Computed values

CoTi2S4 (C2/m), (31-1) surface; r²SCAN; surface formation energy 0.63 J m⁻²
Sr2Mn2O5 (Pbam); r²SCAN; formation energy per atom -2.65 eV per atom